First-principles data

alpha-quartz silicon(IV) oxide (P3221, trigonal), gold substituting for silicon, net charge -1 e / r²SCAN (remark: such values missed their lab check) / O 1s E_B(defective) − E_B(pristine) in the initial-state picture for an atom 1.0 Å from the defect centre -1.45 eV / initial-state ΔE_B(O 1s), defective minus perfect crystal, for a single atom 2.3 Å from the defect centre (lower signed value of 2 site types there) -1.54 eV / initial-state chemical shift of the oxygen 1s binding energy, referenced to the perfect lattice, for the atom with the higher value of 2 distinct kinds lying 2.3 Å from the centre of the defect -1.48 eV / O 1s E_B(defective) − E_B(pristine) in the initial-state picture for an atom 2.8 Å from the defect centre -0.71 eV / O 1s E_B(defective) − E_B(pristine) in the initial-state picture for an atom 2.9 Å from the defect centre -1.66 eV / initial-state ΔE_B(O 1s), defective minus perfect crystal, for a single atom 3.1 Å from the defect centre (lower signed value of 2 site types there) -0.98 eV